Computed values

crystal  space group  case  theory  remark  near-Fermi-level density of states (DOS, window half-width ≈ 0.4 eV) [states/eV per atom]
YbCu4Al8  Immm  -  DFT-PBEsol  doubtful: it relaxed to a cell whose proportions differ from the given one's by over 8%  0.491
purple gold (AuAl2)  -  Mo_Au, doped with 12.5% molybdenum  SCAN  -  0.338
trigonal ZrSnS2Te2  P3m1  Bi_Sn (next to 6 S), 1 out of 8  MS-PBEl  -  0.320
NbMo4PtAl2  Pm  -  vdW-DF3-opt1  -  0.659